DFT-r2SCAN gives the Mo-P pair (Mo on Cu's site and P on Cu's site) in Cu [Fm-3m] (108-site supercell, 3.58 Å apart, on lattice sites 3.57 Å apart, sharing 4 host neighbours) a d_min(P-Cu) of 2.52 Å and an off-centre shift of phosphorus relative to its lattice site of 0.02 Å.
DFT-r2SCAN gives θ-CuAl2 (101)[010] STGB containing P substituted for Al (solute coverage 4.34 atoms/nm²) (remark: a lower structure of the clean boundary exists) a closest P-Cu approach of 2.31 Å, a closest P-Al approach of 2.38 Å, a Bader partial charge on the P solute of -1.89 e and an extra boundary-normal displacement of the grains compared with the clean boundary (positive = expansion) of 0.05 Å.